formula  system  functional  remark  result
single Mo adatom at a close-packed Mo(110) step with Mg occupying half of the edge sites in alternation  -  transition-state theory on PBEsol with r2SCAN+rVV10's prefactor  the same calculation in r2SCAN+rVV10 missed its lab check on barriers; the adatom is metastable, as it's lower once it enters or rearranges the surface; the added element's arrangement is assumed  Γ_hop per path for step descent at 25 °C 5.9e-29 s⁻¹; Γ_hop per path for step descent at 100 °C 1.2e-20 s⁻¹; Γ_hop per path for step descent at 250 °C 3.4e-11 s⁻¹; Γ_hop per path for step descent at 400 °C 6e-06 s⁻¹
the aqueous equilibrium [Ga(C6H4O2)(H2O)4]⁺ + C6H4O2²⁻ ⇌ [Ga(C6H4O2)2(H2O)]⁻ + 3 H2O  ligand, in any protonation state: catecholate  PBE0-D3(BJ)/SMD//B3LYP-D4 with 12 explicit outer waters  the same calculation in ωB97M-V/SMD missed its lab check; the method's mean absolute error on like measurements is 2.2 log units  log₁₀ K_bind (25 °C) 19.1
monoclinic HfO2  Vac_Hf, total magnetization (μB): 0 for q = -2, 1 for q = -3, metastable minimum for q = -2  r2SCAN meta-GGA  one charge is never the lowest (negative U); this method missed its lab check  transition level ε(3−/2−) measured from the VBM 0.70 eV; transition level ε(3−/2−) measured down from the CBM 3.88 eV
elementary step SiHN(C(CH3)(NCH3))(CH3)* → SiN(C(CH3)(NCH3))(CH3)* + H* on the (111) surface of nickel  -  RPBE//rev-vdW-DF2  not checked against measurements  reaction energy with each species adsorbed separately -0.69 eV
HfSiO4 in the amorphous state  one He atom, static structure, most stable location in one simulation box, center-to-nearest-atom distance in undisturbed glass: 3.15 Å, shortest contact: He···O 3.15 Å  r2SCAN+rVV10  a learned potential made the glass  He Bader charge -0.01 e; maximum displacement d_max of any glass atom 0.02 Å; glass strain energy 0.00 eV
gas-phase reaction CH2C(OH)CHCO → CH2C(O)CHCO + H  -  a collision-limit estimate on PBE0-D3(BJ) with Lindemann falloff  not checked against measurements  upper bound on the rate constant as log10(k/s⁻¹), 300 °C, 100 Pa N2 -12.8
(111) surface of silicon with one H atop every top-layer Si atom  etch step H(g) → H (on the site's own Si), with the surface's Si-Si (the named bond) parted, which frees SiH2(OH)2 (the first reaction of H• near the Si-Si back bond of (*Si)SiH(OH)2), in-plane supercell area: 1.15 nm2  HSE06-D3(BJ)//r2SCAN+rVV10 with a ωB97M-V cluster correction  not checked against measurements  E_ads of the reactant prior to reaction (more negative = stronger binding) 0.14 eV
amorphous InGaZnO_x (In/Ga/Zn molar ratio 1/3/2)  O atom (bonded to 1 In, 1 Ga and 1 Zn; 3.64 Å from the defect) at interstitial H (charge -1; as H on metal; nearest metals Zn at 1.7 Å, Zn at 1.7 Å, Ga at 2.8 Å, Ga at 3.0 Å and Ga at 3.4 Å)  r2SCAN meta-GGA  not checked against measurements; a learned potential made the glass; usually not the lowest form at this charge; without the cell's charged background, about 0.2 eV higher per unit of positive charge; with the core hole its sign may differ  O 1s binding energy shift in the initial-state approximation, relative to the O mean in the pristine film -0.28 eV; change in the atom's initial-state O 1s binding energy on introducing the defect -0.10 eV
CH2C on the Si-terminated C49-TiSi2(021) surface (a < c < b)  -  optB88-vdW//rev-vdW-DF2  the same calculation in rev-vdW-DF2 missed its lab check  E_f (vs. CH4(g), H2(g)) 2.17 eV
a free-standing (111) film of 5 cation layers cut from polar orthorhombic (Pca21) Hf0.5Zr0.5O2  polar axis c, Hf and Zr in alternate planes, 1×2 cell, with 3 × (F⁻ added on the positive face and O replaced by F on the negative face) per 91 Å² cell  r2SCAN+rVV10  not checked against measurements; the k-mesh can miss a band edge  electron affinity from the bulk CBM at the positive polar surface 2.68 eV; χ (bulk CBM, P⁻ surface) 2.09 eV
Li/Sc co-substituted wurtzite ZnO with cation-site fractions of 16.7% Li and 16.7% Sc  no applied stress, one SQS realization with cell contents Zn32Li8Sc8O48  DFT-LDA  not checked against measurements  cell parameter a 3.258 Å; unit-cell edge c 4.909 Å
amorphous oxide of In and Zn in the atomic ratio 1:1  In atom (bonded to 5 O; 2.83 Å from the defect) at interstitial H (charge -1; as H on metal; nearest metals Zn at 1.7 Å, Zn at 1.8 Å, In at 2.8 Å, Zn at 2.9 Å and Zn at 3.1 Å)  r2SCAN meta-GGA  not checked against measurements; a learned potential made the glass; usually not the lowest form at this charge; without the cell's charged background, about 0.2 eV higher per unit of positive charge; with the core hole its sign may differ  In 1s binding energy shift in the initial-state approximation, relative to the In mean in the pristine film 0.02 eV; change in the atom's initial-state In 1s binding energy on introducing the defect -0.02 eV